non-crystalline In-Zn oxide of metal composition In:Zn = 1:3, O atom (neighbours Zn at 1.91 Å (which has 3 O), Zn at 1.98 Å (4 O), Zn at 2.10 Å (4 O), In at 2.36 Å (5 O); 2.61 Å from the defect) at an O vacancy (charge 0; the missing O was bonded to 2 In and 2 Zn; nearest metals Zn at 1.8 Å, In at 2.2 Å, In at 2.2 Å, Zn at 2.4 Å and Zn at 3.1 Å)
functional: LAK ΔSCF on r2SCAN geometries
remark: not checked against measurements; a learned potential made the glass; it may ionize in a larger cell
O 1s chemical shift in binding energy, referenced to the average of all O sites in the defect-free film: 0.36 eV